{"formula": "SiC(11-20) surface", "sg": "R3m", "case": "against: water", "xc": "band alignment (HSE06, as a correction to r²SCAN+rVV10)", "HSE06 driving force for photocatalytic H₂ evolution at pH 7 [eV]": 0.60, "OER driving force of photogenerated holes at pH 7 from HSE06 [eV]": 1.05, "minimum HSE06 band-edge margin of the lowest-energy surface for straddling the water redox potentials at neutral pH [eV]": 0.60}
{"formula": "SnSi35C36(10-10) surface", "sg": "P3m1", "case": "against: water", "xc": "band alignment (HSE06, as a correction to r²SCAN+rVV10)", "HSE06 driving force for photocatalytic H₂ evolution at pH 7 [eV]": 1.09, "OER driving force of photogenerated holes at pH 7 from HSE06 [eV]": 0.79, "limiting driving force for water splitting at pH 7 (HSE06) [eV]": 0.79}
{"formula": "SiAsS", "sg": "Pnna", "case": "(001) surface, against: water", "xc": "band alignment (HSE06, as a correction to r²SCAN+rVV10)", "HSE06 driving force for photocatalytic H₂ evolution at pH 7 [eV]": 0.65, "OER driving force of photogenerated holes at pH 7 from HSE06 [eV]": 0.95, "minimum HSE06 band-edge margin of the lowest-energy surface for straddling the water redox potentials at neutral pH [eV]": 0.65}
{"formula": "chalcopyrite LiInSe2(110) surface", "case": "against: water", "xc": "band alignment (HSE06, as a correction to r²SCAN+rVV10)", "HSE06 driving force for photocatalytic H₂ evolution at pH 7 [eV]": 0.14, "OER driving force of photogenerated holes at pH 7 from HSE06 [eV]": 1.34, "minimum HSE06 band-edge margin of the lowest-energy surface for straddling the water redox potentials at neutral pH [eV]": 0.14}
{"formula": "ordered W0.75Mo0.25Se2(0001) surface", "sg": "P-6m2", "xc": "band alignment (HSE06, as a correction to r²SCAN+rVV10)", "HSE06 driving force for photocatalytic H₂ evolution at pH 7 [eV]": 0.17, "OER driving force of photogenerated holes at pH 7 from HSE06 [eV]": -0.23, "minimum HSE06 band-edge margin of the lowest-energy surface for straddling the water redox potentials at neutral pH [eV]": -0.23}
{"formula": "Cu2BeSiS4", "sg": "I-4", "case": "(112) surface, against: water", "xc": "band alignment (HSE06, as a correction to r²SCAN+rVV10)", "remark": "from the mean of two faces 0.9 eV apart; a learned potential puts a cut that couldn't be used 0.11 J/m² lower", "HSE06 driving force for photocatalytic H₂ evolution at pH 7 [eV]": -0.05, "OER driving force of photogenerated holes at pH 7 from HSE06 [eV]": 1.81, "minimum HSE06 band-edge margin of the lowest-energy surface for straddling the water redox potentials at neutral pH [eV]": -0.05}
{"formula": "NaInS2(10-14) surface", "sg": "R-3m", "case": "against: water", "xc": "band alignment (HSE06, as a correction to r²SCAN)", "HSE06 driving force for photocatalytic H₂ evolution at pH 7 [eV]": 0.80, "OER driving force of photogenerated holes at pH 7 from HSE06 [eV]": 0.77, "limiting driving force for water splitting at pH 7 (HSE06) [eV]": 0.77}
{"formula": "Bi3AsO6", "sg": "P-1", "case": "(100) surface, against: water", "xc": "band alignment (HSE06, as a correction to r²SCAN+rVV10)", "HSE06 driving force for photocatalytic H₂ evolution at pH 7 [eV]": 1.59, "OER driving force of photogenerated holes at pH 7 from HSE06 [eV]": 0.57, "minimum HSE06 band-edge margin of the lowest-energy surface for straddling the water redox potentials at neutral pH [eV]": 0.57}
{"formula": "Pb3Ti2O7", "sg": "Cmc21", "case": "(100) surface, against: water", "xc": "band alignment (HSE06, as a correction to r²SCAN+rVV10)", "HSE06 driving force for photocatalytic H₂ evolution at pH 7 [eV]": 2.36, "OER driving force of photogenerated holes at pH 7 from HSE06 [eV]": -0.16, "minimum HSE06 band-edge margin of the lowest-energy surface for straddling the water redox potentials at neutral pH [eV]": -0.16}
{"formula": "GeSi15C16", "sg": "Pm", "case": "(010) surface", "xc": "band alignment (HSE06, as a correction to r²SCAN+rVV10)", "HSE06 driving force for photocatalytic H₂ evolution at pH 7 [eV]": 0.80, "OER driving force of photogenerated holes at pH 7 from HSE06 [eV]": 0.95, "minimum HSE06 band-edge margin of the lowest-energy surface for straddling the water redox potentials at neutral pH [eV]": 0.80}
{"formula": "Li2GeSe2S", "sg": "Cmc21", "case": "(100) surface, against: water", "xc": "band alignment (HSE06, as a correction to r²SCAN+rVV10)", "HSE06 driving force for photocatalytic H₂ evolution at pH 7 [eV]": 0.65, "OER driving force of photogenerated holes at pH 7 from HSE06 [eV]": 0.91, "minimum HSE06 band-edge margin of the lowest-energy surface for straddling the water redox potentials at neutral pH [eV]": 0.65}
{"formula": "Pb4O3Br2(100) surface", "sg": "Pbam", "case": "against: water", "xc": "band alignment (HSE06, as a correction to r²SCAN+rVV10)", "HSE06 driving force for photocatalytic H₂ evolution at pH 7 [eV]": 0.46, "OER driving force of photogenerated holes at pH 7 from HSE06 [eV]": 0.87, "minimum HSE06 band-edge margin of the lowest-energy surface for straddling the water redox potentials at neutral pH [eV]": 0.46}
{"formula": "AsPS3(010) surface", "sg": "P2_1/c", "case": "against: water", "xc": "band alignment (HSE06, as a correction to r²SCAN+rVV10)", "HSE06 driving force for photocatalytic H₂ evolution at pH 7 [eV]": 0.60, "OER driving force of photogenerated holes at pH 7 from HSE06 [eV]": 1.00, "minimum HSE06 band-edge margin of the lowest-energy surface for straddling the water redox potentials at neutral pH [eV]": 0.60}
{"formula": "Pb2UO5(100) surface", "sg": "C2/c", "case": "against: water", "xc": "band alignment (HSE06, as a correction to r²SCAN+rVV10)", "HSE06 driving force for photocatalytic H₂ evolution at pH 7 [eV]": 1.10, "OER driving force of photogenerated holes at pH 7 from HSE06 [eV]": 0.78, "minimum HSE06 band-edge margin of the lowest-energy surface for straddling the water redox potentials at neutral pH [eV]": 0.78}
{"formula": "Ba2ZnTeO6(111) surface", "sg": "Fm-3m", "case": "against: water", "xc": "band alignment (HSE06, as a correction to r²SCAN+rVV10)", "remark": "about 1.4 eV less on a face of like energy", "HSE06 driving force for photocatalytic H₂ evolution at pH 7 [eV]": 0.97}
{"formula": "LiCuSiS3(010) surface", "sg": "Cc", "case": "against: water", "xc": "band alignment (HSE06, as a correction to r²SCAN+rVV10)", "remark": "a learned potential puts a cut that couldn't be used 0.08 J/m² lower", "HSE06 driving force for photocatalytic H₂ evolution at pH 7 [eV]": 1.10, "OER driving force of photogenerated holes at pH 7 from HSE06 [eV]": 0.82, "minimum HSE06 band-edge margin of the lowest-energy surface for straddling the water redox potentials at neutral pH [eV]": 0.82}
{"formula": "LiAlTe2(010) surface", "sg": "Pna2_1", "case": "against: water", "xc": "band alignment (HSE06, as a correction to r²SCAN+rVV10)", "HSE06 driving force for photocatalytic H₂ evolution at pH 7 [eV]": 1.03, "OER driving force of photogenerated holes at pH 7 from HSE06 [eV]": 0.79, "minimum HSE06 band-edge margin of the lowest-energy surface for straddling the water redox potentials at neutral pH [eV]": 0.79}
{"formula": "Cu2CdGeTe3Se(001) surface", "sg": "Cm", "xc": "band alignment (HSE06, as a correction to r²SCAN+rVV10)", "HSE06 driving force for photocatalytic H₂ evolution at pH 7 [eV]": -0.13, "OER driving force of photogenerated holes at pH 7 from HSE06 [eV]": -0.32, "minimum HSE06 band-edge margin of the lowest-energy surface for straddling the water redox potentials at neutral pH [eV]": -0.32}
{"formula": "AlP", "sg": "Pbam", "case": "(010) surface, against: water", "xc": "band alignment (HSE06, as a correction to r²SCAN+rVV10)", "HSE06 driving force for photocatalytic H₂ evolution at pH 7 [eV]": 0.48, "OER driving force of photogenerated holes at pH 7 from HSE06 [eV]": 0.90, "minimum HSE06 band-edge margin of the lowest-energy surface for straddling the water redox potentials at neutral pH [eV]": 0.48}
{"formula": "ordered Mg0.8Cd0.2Te(001) surface", "sg": "P2_1", "case": "against: water", "xc": "band alignment (HSE06, as a correction to r²SCAN+rVV10)", "remark": "about 0.4 eV less on a face of like energy", "HSE06 driving force for photocatalytic H₂ evolution at pH 7 [eV]": 0.81, "minimum HSE06 band-edge margin of the lowest-energy surface for straddling the water redox potentials at neutral pH [eV]": 0.81}
{"formula": "N2H8ThW6S20Br14(001) surface", "sg": "P-1", "xc": "band alignment (HSE06, as a correction to r²SCAN+rVV10)", "HSE06 driving force for photocatalytic H₂ evolution at pH 7 [eV]": 1.93, "OER driving force of photogenerated holes at pH 7 from HSE06 [eV]": -0.15, "minimum HSE06 band-edge margin of the lowest-energy surface for straddling the water redox potentials at neutral pH [eV]": -0.15}
{"formula": "Ag2CdSiTe3S(221) surface", "sg": "Cm", "xc": "band alignment (HSE06, as a correction to r²SCAN+rVV10)", "remark": "a learned potential puts a cut that couldn't be used 0.07 J/m² lower", "HSE06 driving force for photocatalytic H₂ evolution at pH 7 [eV]": -0.12, "OER driving force of photogenerated holes at pH 7 from HSE06 [eV]": 0.19, "minimum HSE06 band-edge margin of the lowest-energy surface for straddling the water redox potentials at neutral pH [eV]": -0.12}
{"formula": "Ba4Zr3TiO12", "sg": "Im-3m", "case": "(100) surface", "xc": "band alignment (HSE06, as a correction to r²SCAN+rVV10)", "remark": "from the mean of two faces 2.2 eV apart", "HSE06 driving force for photocatalytic H₂ evolution at pH 7 [eV]": 2.70, "OER driving force of photogenerated holes at pH 7 from HSE06 [eV]": 0.24, "minimum HSE06 band-edge margin of the lowest-energy surface for straddling the water redox potentials at neutral pH [eV]": 0.24}
{"formula": "N2H8ThW6S20Br8Cl6", "sg": "P-1", "case": "(001) surface, against: water", "xc": "band alignment (HSE06, as a correction to r²SCAN+rVV10)", "remark": "from the mean of two faces 0.6 eV apart", "HSE06 driving force for photocatalytic H₂ evolution at pH 7 [eV]": 1.19, "OER driving force of photogenerated holes at pH 7 from HSE06 [eV]": 0.62, "minimum HSE06 band-edge margin of the lowest-energy surface for straddling the water redox potentials at neutral pH [eV]": 0.62}
{"formula": "W3S14(0001) surface", "sg": "P3", "case": "against: water", "xc": "band alignment (HSE06, as a correction to r²SCAN+rVV10)", "HSE06 driving force for photocatalytic H₂ evolution at pH 7 [eV]": 0.57, "OER driving force of photogenerated holes at pH 7 from HSE06 [eV]": 0.78, "minimum HSE06 band-edge margin of the lowest-energy surface for straddling the water redox potentials at neutral pH [eV]": 0.57}
{"formula": "SiH", "sg": "P-3m1", "case": "(0001) surface", "xc": "band alignment (HSE06, as a correction to r²SCAN+rVV10)", "HSE06 driving force for photocatalytic H₂ evolution at pH 7 [eV]": 1.19, "OER driving force of photogenerated holes at pH 7 from HSE06 [eV]": 0.32, "minimum HSE06 band-edge margin of the lowest-energy surface for straddling the water redox potentials at neutral pH [eV]": 0.32}
{"formula": "TlNb3O8(010) surface", "sg": "Immm", "case": "against: water", "xc": "band alignment (HSE06, as a correction to r²SCAN)", "HSE06 driving force for photocatalytic H₂ evolution at pH 7 [eV]": 0.93, "OER driving force of photogenerated holes at pH 7 from HSE06 [eV]": 1.15, "limiting driving force for water splitting at pH 7 (HSE06) [eV]": 0.93}
{"formula": "BaCdSiSe4(110) surface", "sg": "Ama2", "case": "against: water", "xc": "band alignment (HSE06, as a correction to r²SCAN+rVV10)", "HSE06 driving force for photocatalytic H₂ evolution at pH 7 [eV]": 0.85, "OER driving force of photogenerated holes at pH 7 from HSE06 [eV]": 0.98, "minimum HSE06 band-edge margin of the lowest-energy surface for straddling the water redox potentials at neutral pH [eV]": 0.85}
{"formula": "Na3YIn2S6(131) surface", "sg": "C2/m", "case": "atoms: as cut, against: water", "xc": "band alignment (HSE06, as a correction to r²SCAN)", "HSE06 driving force for photocatalytic H₂ evolution at pH 7 [eV]": 1.40, "OER driving force of photogenerated holes at pH 7 from HSE06 [eV]": 0.45, "limiting driving force for water splitting at pH 7 (HSE06) [eV]": 0.45}